Calculated properties

The hydrogen–carbon complex (H_i–C_O) in c-In2O3 (charge -1, C1 symmetry, atom: the defect's C, with 1 H and 4 In as neighbours) was studied in r²SCAN, where its on-site force constant along the stiffest axis (all other atoms fixed) equals 38.3 eV/Å², its on-site force constant along the intermediate principal axis (all other atoms fixed) equals 19.3 eV/Å² and its smallest eigenvalue of the on-site force-constant matrix with all other atoms held fixed equals 11.6 eV/Å². Within r²SCAN, the hydrogen–fluorine complex (H_i–F_i) in monoclinic HfO2 [P2_1/c, No. 14] (charge +1, C1 symmetry, atom: the defect's F, with 6 O and 3 Hf as neighbours) is found to have an on-site force constant along the stiffest axis (all other atoms fixed) of 10.7 eV/Å², an on-site force constant along the intermediate principal axis (all other atoms fixed) of 9.94 eV/Å² and a smallest eigenvalue of the on-site force-constant matrix with all other atoms held fixed of 3.85 eV/Å².